Simulation summary

- RbAuTe2 (P4/mbm, tetragonal), (210) surface plane: r2SCAN+rVV10 γ_surf 0.38 J m-2
- Pd2Zn (Pnma, orthorhombic): r2SCAN twice the first moment of the Eliashberg function α²F(ω) 28.9 meV², ω_log (r2SCAN, with any SOC correction) 12.7 meV
- Cu2MgSnS4 (P-42m, tetragonal), temperature: 300, mass of: Cu, mass: 107.9: Boltzmann equation in r2SCAN, with Cu's mass set to 107.9 off-diagonal share of the phonon thermal conductivity at 300 K from r2SCAN Boltzmann transport with one atomic species assigned a different mass 2.95 %, 4-phonon to total scattering rate ratio τ_4ph⁻¹/τ_tot⁻¹ for heat-carrying modes with one element's mass rescaled (phonon BTE, r2SCAN, 300 K) 17.3 %, phonon MFP at 50% κL accumulation at 300 K from the r2SCAN BTE with the atomic mass of one element modified 86.1 nm, BTE-calculated LTC along the a axis at 300 K using r2SCAN with one element assigned a different mass 4.50 W m⁻¹ K⁻¹, b-direction κph at 300 K from the Peierls–Boltzmann equation at the r²SCAN level, with one element assigned a different atomic mass 4.50 W m⁻¹ K⁻¹, phonon thermal conductivity in the c direction at 300 K from the BTE with r2SCAN force constants and one element assigned a different mass 3.74 W m⁻¹ K⁻¹
- La3NTe3 (Pnma, orthorhombic): HSE06 computed bandgap energy 1.35 eV